First-principles data

Crystal; Symmetry; System; Method; Remark; Result; measured
L12 Ag3Au; Pm-3m; -; GGA-PBE; -; volume 18 Å³ per atom; -
CdScInO4; R3m; -1.5% uniaxial strain along [0001]; GGA-PBE; -; "strain energy E_s 1.725 meV per atom; tension-positive uniaxial stress -2.546 GPa"; -
ScAlN2; P4/mmm; -; r²SCAN; -; directional harmonic mean hole mass ⟨1/m_h*⟩⁻¹ 0.327 mₑ; -
RbCd4P3; R-3m, no. 166; on the lattice of KCd4P3; PBE0; -; calculated smallest direct gap 1.149 eV; -
Ti2Rh3Co3; P-4m2, no. 115; +0.5% biaxial strain in the (001) plane; GGA-PBE; -; "average DOS within approximately ±0.2 eV of the Fermi level 1.215 states/eV per atom; spin polarization ratio near the Fermi energy -22.97 %; largest local magnetic moment (spin contribution) 0.791 μB; strain energy E_s 0.393 meV per atom; average of the two in-plane principal stresses (tension taken as positive) 1.254 GPa"; -
ordered CuGa0.5Al0.5O2; P-3m1, no. 164; -; GGA-PBEsol; -; "C33 538.9 GPa; C44 33.44 GPa; Poisson's ratio ν_H in the Hill approximation 0.321; polycrystalline longitudinal sound velocity 6.843 km/s; shear sound speed (polycrystalline) 3.512 km/s; Debye temperature from elastic wave velocities 535.9 K"; -
Hf3ZrO8; P-4m2; -; GGA-PBE; -; effective mass of electrons 1.01 mₑ; -
AlBNP; P3m1, no. 156; -; GGA-PBE; -; "isotropic shear modulus μ (Hill approximation) 115.2 GPa; Young's modulus E in the Hill approximation 280.1 GPa; C11 359.8 GPa; C12 77.97 GPa; C13 55.08 GPa"; -
alpha-GaN; -; -; AM05; -; calculated band gap 2.0 eV; band gap 3.44 eV (direct)
HfSn3Se8; I-42m, no. 121; +1.5% biaxial strain in the (001) plane, other dimensions held; GGA-PBEsol; -; "average DOS within approximately ±0.4 eV of the Fermi level 0.322 states/eV per atom; strain energy E_s 5.531 meV per atom; average of the two in-plane principal stresses (tension taken as positive) 2.280 GPa"; -
ordered AlP0.25As0.25Sb0.5; Ama2, no. 40; -; GGA-PBE; -; directional harmonic mean hole mass ⟨1/m_h*⟩⁻¹ 0.245 mₑ; -
TiS2; Fm-3m, no. 225; on the lattice of ZrS2; GGA-PBEsol; -; "mean nearest-neighbor separation 2.677 Å; average nearest-neighbor distance at the 8-coordinate Ti site 2.677 Å"; -
V2O5; I4/mmm, no. 139; at 2.5 GPa; MS2; -; average DOS within approximately ±0.2 eV of the Fermi level 0.250 states/eV per atom; -
GeSi2; C2/m, no. 12; +3% uniaxial strain along [100]; LDA; doubtful: the gap is so narrow that the bands may be inverted; directional harmonic mean hole mass ⟨1/m_h*⟩⁻¹ 0.194 mₑ; -
W4Ti; I4/m, no. 87; -; PET-OMAD-S (machine-learned potential); without LO-TO splitting; maximum zone-center phonon frequency (no LO-TO splitting) 281 cm-1; -
ordered Ga0.4Al0.6P0.6As0.4; Cm, no. 8; -4.5% biaxial strain in the (100) plane; SevenNet-0 (machine-learned potential); -; "strain energy E_s 36.57 meV per atom; average of the two in-plane principal stresses (tension taken as positive) -6.054 GPa"; -
Ru2CoNi; P-6m2, no. 187; -; GGA-PBEsol; doubtful; c-axis lattice parameter 8.093 Å; -
ordered Ga0.25Al0.75Sb; R3m, no. 160; +0.75% biaxial strain in the (0001) plane; PET-OMat-S (machine-learned potential); -; volume 31 Å³ per atom; -
zinc-blende NbN; F-43m, no. 216; -; PW91; without LO-TO splitting; maximum zone-center phonon frequency (no LO-TO splitting) 417 cm-1; -
NbRuN2Br2; P-6m2, no. 187; -; GGA-PBE; -; magnetic moment per atom 0.6 Bohr magnetons per atom; -
MgZnO2; R3m; -; PET-OMAD-S (machine-learned potential); without LO-TO splitting; maximum zone-center phonon frequency (no LO-TO splitting) 535 cm-1; -
dolomite-type BaB2TiO6; R-3, no. 148; -; r2SCAN0; -; calculated band gap 5.4 eV; -
Pt2NiCu3; Cm; -; SevenNet-0 (machine-learned potential); without LO-TO splitting; maximum zone-center phonon frequency (no LO-TO splitting) 247 cm-1; -
ordered InGa0.5Al0.5O3; R3, no. 146; -; SevenNet-0 (machine-learned potential); without LO-TO splitting; maximum zone-center phonon frequency (no LO-TO splitting) 622 cm-1; -